crystal & symmetry & system & method & result \\
\hline
rhombohedral InAlPAs & #160 & - & PET-MAD-S 1.6+D3(BJ) (machine-learned potential) & lowest optical phonon at the zone centre (negative if imaginary) 71.50 cm⁻¹ \\
1T-HfS$_2$ & - & - & rev-vdW-DF2 & lowest optical phonon at the zone centre (negative if imaginary) 149.2 cm⁻¹ \\
trigonal ordered Ge$_{0.25}$Si$_{0.75}$ & #156 & - & CHGNet 0.3.0 (machine-learned potential) & lowest optical phonon at the zone centre (negative if imaginary) 94.63 cm⁻¹ \\
fluorite-type LaH2 & Fm-3m & +1.5% uniaxial strain along [001] & PET-OMAD-S (machine-learned potential) & lowest optical phonon at the zone centre (negative if imaginary) 652.0 cm⁻¹ \\
tetragonal ordered CdSe$_{0.5}$S$_{0.5}$ & #115 & -1% uniaxial strain along [100] & PBEsol & lowest optical phonon at the zone centre (negative if imaginary) 47.69 cm⁻¹ \\
trigonal ordered Cd$_{0.5}$Zn$_{0.5}$Te & #156 & -3% biaxial strain in the (0001) plane & LDA & lowest optical phonon at the zone centre (negative if imaginary) 31.77 cm⁻¹ \\
Mg3HgSTe3 & P3m1 & - & PET-OMat-S (machine-learned potential) & lowest optical phonon at the zone centre (negative if imaginary) 21.93 cm⁻¹ \\
orthorhombic BiNbO$_4$ & #65 & - & PBEsol & lowest optical phonon at the zone centre (negative if imaginary) -172.2 cm⁻¹; mean electronic relative permittivity 7.918 \\